{"formula": "monoclinic Sn2Si5C", "sg": "Cm, #8", "case": "(010) face, 7.7 Å thick film", "xc": "DFT-PBEsol", "surface energy γ [J m⁻²]": 1.18}
{"formula": "orthorhombic Sc3GeTe2", "sg": "Fddd, #70", "case": "(001) face, 6.0 Å thick film", "xc": "DFT (LDA)", "remark": "doubtful: it includes the strain energy of another functional's geometry", "surface energy γ [J m⁻²]": 1.54}
{"formula": "rhombohedral LiAuH2", "sg": "R-3m, #166", "case": "(10-10) face, 9.1 Å thick film", "xc": "DFT-PBEsol", "surface energy γ [J m⁻²]": 0.62}
{"formula": "tetragonal Y5RhAu4", "sg": "P4/mmm, #123", "case": "(110) face, 10.0 Å thick film", "xc": "DFT-r2SCAN", "surface energy γ [J m⁻²]": 1.06}
{"formula": "Zr3NiCu2Al3", "sg": "P-62m", "case": "(10-10) surface, 22.5 Å film", "xc": "EAM (force field)", "surface energy γ [J m⁻²]": 1.85}
{"formula": "hexagonal MgScCu2", "sg": "P63/mmc, #194", "case": "(10-10) face, 11.4 Å thick film", "xc": "DFT-r2SCAN", "surface energy γ [J m⁻²]": 1.70}
{"formula": "rhombohedral MgCu2Se2", "sg": "R-3m, #166", "case": "(10-11) face, 10.0 Å thick film", "xc": "DFT-HSE06", "surface energy γ [J m⁻²]": 0.45}
{"formula": "monoclinic Au4Ag5In", "sg": "C2/m, #12", "case": "(100) face, 21.7 Å thick film", "xc": "DFT (LDA)", "remark": "doubtful: it includes the strain energy of another functional's geometry", "surface energy γ [J m⁻²]": 1.33}
{"formula": "tetragonal U2RhC2", "sg": "I4/mmm, #139", "case": "(001) face, 18.5 Å thick film", "xc": "DFT-PBEsol", "surface energy γ [J m⁻²]": 2.27}
{"formula": "tetragonal BaGaSbF", "sg": "P4/nmm, #129", "case": "(100) face, 7.2 Å thick film", "xc": "DFT-HSE06", "remark": "doubtful: it includes the strain energy of another functional's geometry", "surface energy γ [J m⁻²]": 0.38}
{"formula": "Hf2CuZn6", "sg": "P-3m1", "case": "(10-10) surface, 9.2 Å film", "xc": "PET-OMat-S (machine-learned potential)", "surface energy γ [J m⁻²]": 1.28}
{"formula": "orthorhombic CaAuIn2", "sg": "Cmcm, #63", "case": "(010) face, 10.8 Å thick film", "xc": "DFT-r2SCAN", "surface energy γ [J m⁻²]": 0.69}
{"formula": "orthorhombic LaYO3", "case": "(001) face, 5.8 Å thick film", "xc": "SevenNet-0+D3(BJ) (machine-learned potential)", "surface energy γ [J m⁻²]": 1.31}
{"formula": "hexagonal CaPtAs", "sg": "P-6m2, #187", "case": "(11-20) face, 10.5 Å thick film", "xc": "PET-MAD-S 1.6 (machine-learned potential)", "surface energy γ [J m⁻²]": 1.04}
{"formula": "YAgOSe", "sg": "R-3m", "case": "(11-20) surface, 3.9 Å film", "xc": "DFT-HSE06", "surface energy γ [J m⁻²]": 0.51}
{"formula": "MgHgTe2", "sg": "Pmn21", "case": "(100) surface, 11.5 Å film", "xc": "DFT-PBEsol", "surface energy γ [J m⁻²]": 0.27}
{"formula": "tetragonal Mg3Sc4Rh", "sg": "P4/mmm, #123", "case": "(110) face, 9.2 Å thick film", "xc": "DFT-r2SCAN", "surface energy γ [J m⁻²]": 1.16}
{"formula": "hexagonal Ti3Cu4Ge2", "sg": "P-62m, #189", "case": "(10-10) face, 10.6 Å thick film", "xc": "HISS", "remark": "doubtful: it includes the strain energy of another functional's geometry", "surface energy γ [J m⁻²]": 2.13}
{"formula": "rhombohedral Ag3Cu", "sg": "R-3m, #166", "case": "(11-20) face, 12.7 Å thick film", "xc": "r2SCAN+SOC", "remark": "doubtful: it includes the strain energy of another functional's geometry", "surface energy γ [J m⁻²]": 1.10}
{"formula": "NaCl-type PuSb", "case": "(001) face, 12.3 Å thick film", "xc": "HSE12", "remark": "doubtful: it includes the strain energy of another functional's geometry", "surface energy γ [J m⁻²]": -0.77}
{"formula": "tetragonal WCr4", "sg": "I4/m, #87", "case": "(110) face, 9.2 Å thick film", "xc": "vdW-DF-C09", "remark": "doubtful: it includes the strain energy of another functional's geometry", "surface energy γ [J m⁻²]": 4.09}
{"formula": "cubic MgZrCo2", "sg": "Fm-3m, #225", "case": "(110) face, 6.5 Å thick film", "xc": "PET-OMat-S (machine-learned potential)", "surface energy γ [J m⁻²]": 1.76}
{"formula": "tetragonal CoPt", "sg": "I41/amd, #141", "case": "(001) face, 9.4 Å thick film", "xc": "SevenNet-l3i5 (machine-learned potential)", "surface energy γ [J m⁻²]": 2.27}
{"formula": "Y3Pt2Ni", "sg": "P4/mmm", "case": "(110) surface, 12.1 Å film", "xc": "DFT-r2SCAN", "surface energy γ [J m⁻²]": 1.12}
{"formula": "orthorhombic ordered AgCl0.5Br0.5", "sg": "Fmm2, #42", "case": "(010) face, 5.9 Å thick film", "xc": "WC", "remark": "doubtful: it includes the strain energy of another functional's geometry", "surface energy γ [J m⁻²]": 0.16}
{"formula": "orthorhombic RbAu2AsS4", "sg": "I222, #23", "case": "(010) face, 11.8 Å thick film", "xc": "DFT-HSE06", "surface energy γ [J m⁻²]": 0.06}
{"formula": "monoclinic Pb3SeTe2", "sg": "C2/c, #15", "case": "(010) face, 20.2 Å thick film", "xc": "r2SCAN+rVV10", "remark": "doubtful: it includes the strain energy of another functional's geometry", "surface energy γ [J m⁻²]": 0.50}
{"formula": "tetragonal MoRh4", "sg": "I4/m, #87", "case": "(110) face, 8.5 Å thick film", "xc": "DFT-PBEsol", "surface energy γ [J m⁻²]": 2.95}
{"formula": "tetragonal Ti2NbPd", "sg": "P4/mmm, #123", "case": "(110) face, 11.2 Å thick film", "xc": "DFT (LDA)", "remark": "doubtful: it includes the strain energy of another functional's geometry", "surface energy γ [J m⁻²]": 2.30}
{"formula": "La3PtCu", "sg": "C2/m", "case": "(010) surface, 8.1 Å film", "xc": "DFT-HSE06", "remark": "doubtful: it includes the strain energy of another functional's geometry", "surface energy γ [J m⁻²]": 0.94}
{"formula": "LaAg3Sb2", "sg": "P-3m1", "case": "(10-10) surface, 12.0 Å film", "xc": "DFT-PBEsol", "surface energy γ [J m⁻²]": 0.91}
{"formula": "trigonal Sc3Sb2S", "sg": "P-3m1, #164", "case": "(10-10) face, 13.6 Å thick film", "xc": "r2SCAN+SOC", "remark": "doubtful: it includes the strain energy of another functional's geometry", "surface energy γ [J m⁻²]": 1.29}